First-principles data

compound; system; functional; remark; quadrupole coupling C_Q of ¹⁷O [MHz]; field-gradient asymmetry η
low-density amorphous InGaZnO4 (5.24 g/cm³); "O atom (bonded to 1 In and 2 Ga; to 2 In and 2 Ga without the defect; 2.92 Å from the defect) at an O vacancy holding two H (charge +2; as one H on metal and a hydroxyl; the missing O was bonded to 2 In and 2 Zn; nearest metals Zn at 1.9 Å, Zn at 2.0 Å, In at 2.3 Å, In at 2.7 Å and Ga at 3.5 Å)"; r²SCAN; "such values missed their lab check; a learned potential made the glass"; -2.43; 0.81